compound  space group  case  theory  remark  result  experiment
PbFe2I6  C2/m, #12  in the PbMn2I6 lattice  DFT-HSE06  -  theoretical band gap 2.89 eV  -
LiBeAs  P4/nmm, #129  -3% isotropic strain within the (100) plane  r2SCAN+D3(BJ)  -  energy relative to the unstrained cell 13.66 meV/atom; mean in-plane stress, positive in tension -5.473 GPa  -
SbInS3  P2_1/m, #11  -  PET-OMAD-S (machine-learned potential)  -  volume 23.8 Å³/atom  -
CdMg4O5  I-4m2, #119  -  DFT-r2SCAN  without LO-TO splitting  top optical phonon 659 cm-1  -
CsSbTe2  R-3m  -  PET-OMAD-S+D3(BJ) (machine-learned potential)  -  bulk modulus 32 GPa  -
Mo (molybdenum)  -  -3% axial strain in the [001] direction  DFT-r2SCAN  -  density 10.34 g/cm³; mean distance to the nearest neighbour 2.716 Å; shortest distance from Mo to its first shell of neighbours 2.716 Å; longest distance from Mo to its first shell of neighbours 2.716 Å; mean transverse strain 0.786 %  unstrained Mo (Im-3m): density 10.22 g/cm³ (>99% pure)
Mg2ScAl3O8  R-3m  -  OFR2  -  theoretical band gap 4.67 eV  -
GdCuO2  P6_3/mmc, #194  at p = 4.5 GPa  HSE06+SOC  -  theoretical band gap 3.82 eV  -